Mg3TiZn8 (No. 156), magnesium-site tin (Sn_{Mg}) (next to 4 Mg and 12 Zn), substituted fraction x = 1/9 by MS1 (remark: doubtful: it includes the strain energy of another functional's geometry) -> energy of substitution 0.63 eV
Hg3SSe2 (Cc), In substituting for Hg (site 3 of 3), 1 in 18 by LDA (remark: doubtful) -> energy of substitution -0.38 eV
TlTe (No. 15), thallium-site lead (Pb_{Tl}), substituted fraction x = 1/16 by r2SCAN -> energy of substitution -0.30 eV
BaSi2 (No. 62), silicon-site beryllium (Be_{Si}) (site 3 of 3), substituted fraction x = 1/16 by LDA (remark: doubtful: it includes the strain energy of another functional's geometry) -> energy of substitution 1.95 eV
VRh6Ga (No. 123), rhodium-site ruthenium (Ru_{Rh}) (next to 8 Rh and 4 V), substituted fraction x = 1/24 by PBEsol -> energy of substitution 0.41 eV
BaPd6Sb4 (No. 187), antimony-site cadmium (Cd_{Sb}) (9-fold site), substituted fraction x = 1/12 by r²SCAN-L (remark: doubtful: it includes the strain energy of another functional's geometry) -> energy of substitution 0.33 eV
ordered In0.6Al0.4P0.2Sb0.8 (No. 160), antimony-site germanium (Ge_{Sb}) (site 2 of 4), substituted fraction x = 1/16 by HSE06 -> energy of substitution 0.94 eV
ordered InAs0.2Sb0.8 (No. 82), antimony-site tellurium (Te_{Sb}), substituted fraction x = 1/12 by GAM (remark: doubtful) -> energy of substitution -0.36 eV